WMoSi4 (C2/m), neutral W vacancy, 36-atom cell by DFT-PBEsol -> mean outward relaxation of the nearest neighbours around the defect -0.048 Å, largest displacement magnitude among host-lattice atoms 0.083 Å
monoclinic ordered TiGe₀.₅Si₁.₅ (No. 5), V_Ti⁰ center (next to 2 Ge and 8 Si), supercell of 36 atoms by DFT-PBEsol -> mean outward relaxation of the nearest neighbours around the defect -0.040 Å, largest displacement magnitude among host-lattice atoms 0.180 Å
trigonal Cd₆S₃Se₂Te (No. 156), V_Cd⁰ center (site 1 of 6), supercell of 36 atoms by DFT-PBE -> mean outward relaxation of the nearest neighbours around the defect -0.022 Å, largest displacement magnitude among host-lattice atoms 0.268 Å
kyanite (Al₂O₅Si), V_Al⁰ center (site 3 of 4), supercell of 32 atoms by DFT-PBE -> mean outward relaxation of the nearest neighbours around the defect 0.164 Å, largest displacement magnitude among host-lattice atoms 0.212 Å
monoclinic BrCdS₂Sb (No. 12), V_Br⁰ center, supercell of 30 atoms by DFT-PBEsol -> mean outward relaxation of the nearest neighbours around the defect 0.306 Å, largest displacement magnitude among host-lattice atoms 0.307 Å
Si5GeN8 (Pm), neutral Si vacancy (site 2 of 5), 28-atom cell by DFT (r2SCAN) -> mean outward relaxation of the nearest neighbours around the defect 0.102 Å, largest displacement magnitude among host-lattice atoms 0.253 Å
Si2N2O (Cmc21), neutral O vacancy, 30-atom cell by DFT-PBE -> mean outward relaxation of the nearest neighbours around the defect -0.240 Å, largest displacement magnitude among host-lattice atoms 0.253 Å
monoclinic AlBN₂ (No. 6), V_Al⁰ center, supercell of 32 atoms by DFT-PBEsol -> mean outward relaxation of the nearest neighbours around the defect -0.114 Å, largest displacement magnitude among host-lattice atoms 0.711 Å
monoclinic ordered Al₀.₇₅In₀.₂₅P₀.₂₅As₀.₇₅ (No. 6), Al_In⁰ center, supercell of 32 atoms by DFT-PBEsol -> mean outward relaxation of the nearest neighbours around the defect -0.139 Å, largest displacement magnitude among host-lattice atoms 0.142 Å
θ-Al₂O₃, V_Al⁰ center (6-fold site), supercell of 30 atoms by DFT-PBEsol -> mean outward relaxation of the nearest neighbours around the defect 0.205 Å, largest displacement magnitude among host-lattice atoms 0.362 Å
rhombohedral AlCo (No. 166), V_Al⁰ center, supercell of 32 atoms by DFT-PBEsol -> mean outward relaxation of the nearest neighbours around the defect -0.076 Å, largest displacement magnitude among host-lattice atoms 0.135 Å
monoclinic ordered In₀.₄Ga₀.₄Al₀.₂P (No. 8), V_P⁰ center (site 5 of 5), supercell of 30 atoms by DFT-PBEsol -> mean outward relaxation of the nearest neighbours around the defect -0.151 Å, largest displacement magnitude among host-lattice atoms 0.740 Å
Sn2SiGe7 (Cm), neutral Ge vacancy (site 7 of 7), 30-atom cell by DFT (r2SCAN) -> mean outward relaxation of the nearest neighbours around the defect -0.268 Å, largest displacement magnitude among host-lattice atoms 0.311 Å
Al3PAs2 (Imm2), neutral Al vacancy (next to 3 As and 1 P), 30-atom cell by DFT (r2SCAN) -> mean outward relaxation of the nearest neighbours around the defect -0.085 Å, largest displacement magnitude among host-lattice atoms 0.172 Å
orthorhombic O₄TaV (No. 65), neutral vanadium on the Ta site, supercell of 24 atoms by DFT-PBE -> mean outward relaxation of the nearest neighbours around the defect 0.015 Å, largest displacement magnitude among host-lattice atoms 0.111 Å
trigonal Cd₃S₂Se (No. 156), Cd_Se⁰ center, supercell of 24 atoms by DFT-PBEsol -> mean outward relaxation of the nearest neighbours around the defect 0.129 Å, largest displacement magnitude among host-lattice atoms 0.378 Å
trigonal C₂PbSi (No. 156), Si_C⁰ center (site 6 of 6), supercell of 36 atoms by DFT-PBEsol -> mean outward relaxation of the nearest neighbours around the defect 0.226 Å, largest displacement magnitude among host-lattice atoms 0.456 Å
monoclinic ordered Hf₀.₄Zr₀.₆N (No. 12), V_N⁰ center (next to 6 Hf), supercell of 30 atoms by DFT-PBE -> mean outward relaxation of the nearest neighbours around the defect 0.045 Å, largest displacement magnitude among host-lattice atoms 0.053 Å
orthorhombic ordered Zr₀.₂₅Ti₀.₇₅Si₂ (No. 38), V_Ti⁰ center (site 1 of 2), supercell of 36 atoms by DFT-PBEsol -> mean outward relaxation of the nearest neighbours around the defect -0.096 Å, largest displacement magnitude among host-lattice atoms 0.174 Å
orthorhombic Pt₂Ru (No. 71), V_Ru⁰ center, supercell of 27 atoms by DFT-PBE -> mean outward relaxation of the nearest neighbours around the defect -0.025 Å, largest displacement magnitude among host-lattice atoms 0.068 Å
Ge4SSe7 (C2), neutral S-on-Se antisite (site 3 of 4), 36-atom cell by DFT (r2SCAN) -> mean outward relaxation of the nearest neighbours around the defect -0.044 Å, largest displacement magnitude among host-lattice atoms 0.078 Å
monoclinic ordered W₀.₅Mo₀.₅Te₂ (No. 6), V_W⁰ center (site 1 of 2), supercell of 24 atoms by rVV10 -> mean outward relaxation of the nearest neighbours around the defect 0.047 Å, largest displacement magnitude among host-lattice atoms 0.770 Å
orthorhombic ordered Cs₀.₅Rb₀.₅Cl₀.₇₅Br₀.₂₅ (No. 25), Cl_Br⁰ center, biaxial ε∥ = +0.8% on (100) ≡ {110}_tet, 32 atoms/cell by DFT-PBE -> mean outward relaxation of the nearest neighbours around the defect -0.043 Å, largest displacement magnitude among host-lattice atoms 0.065 Å
hexagonal NbS₂Sn (No. 194), V_Sn⁰ center, supercell of 32 atoms by DFT-PBE -> mean outward relaxation of the nearest neighbours around the defect -0.031 Å, largest displacement magnitude among host-lattice atoms 0.032 Å
tetragonal CaNi₂P₂ (No. 139), V_Ni⁰ center, supercell of 25 atoms by DFT-PBEsol -> mean outward relaxation of the nearest neighbours around the defect 0.001 Å, largest displacement magnitude among host-lattice atoms 0.059 Å
tetragonal ordered Sn₀.₀₆₂₅Ge₀.₀₆₂₅Si₀.₈₇₅ (No. 115), Sn_Si⁰ center (site 1 of 4), supercell of 32 atoms by DFT (r2SCAN) -> mean outward relaxation of the nearest neighbours around the defect 0.169 Å, largest displacement magnitude among host-lattice atoms 0.171 Å
tetragonal ordered Sn₀.₅Si₀.₅O₂ (No. 113), V_Si⁰ center, supercell of 24 atoms by DFT-PBE -> mean outward relaxation of the nearest neighbours around the defect 0.146 Å, largest displacement magnitude among host-lattice atoms 0.204 Å
Ta2NbC3 (P-3m1), neutral C vacancy (next to 6 Ta), 24-atom cell by DFT-PBEsol -> mean outward relaxation of the nearest neighbours around the defect 0.025 Å, largest displacement magnitude among host-lattice atoms 0.037 Å
trigonal Mo₃S₆Se₂Ta (No. 156), V_Mo⁰ center (site 3 of 3), supercell of 36 atoms by PBE+D3(BJ) -> mean outward relaxation of the nearest neighbours around the defect 0.105 Å, largest displacement magnitude among host-lattice atoms 0.260 Å
CuAu-ordered GaP₀.₅As₀.₅, P_Ga⁰ center, +1% biaxial strain in the (001) plane, 32-atom supercell by DFT-PBE -> mean outward relaxation of the nearest neighbours around the defect 0.038 Å, largest displacement magnitude among host-lattice atoms 0.137 Å
triclinic CaFeO₇P₂ (No. 2), Ca_Fe⁰ center, supercell of 44 atoms by DFT-PBEsol -> mean outward relaxation of the nearest neighbours around the defect 0.161 Å, largest displacement magnitude among host-lattice atoms 0.287 Å
BiSbTe3 (R3m), neutral Sb vacancy, 35-atom cell by PBE+D3(BJ) -> mean outward relaxation of the nearest neighbours around the defect -0.045 Å, largest displacement magnitude among host-lattice atoms 0.131 Å